crystal & space group & system & functional & result \\
\hline
ordered Sn0.5Ge0.25Si0.25O2 & Pm & +1.5% biaxial strain in (001), no Poisson relaxation & HSE06@PBE & theoretical band gap 2.6 eV \\
RuPtCu2Al8 & C2 & - & DFT-PBE & volume 16 Å³/atom \\
In3BN4 & P3m1 & - & PBEsol0 & theoretical band gap 1.8 eV \\
ordered TaTiSi1.5Ge0.5 & Pm & - & PET-OMat-S (machine-learned potential) & volume 16 Å³/atom \\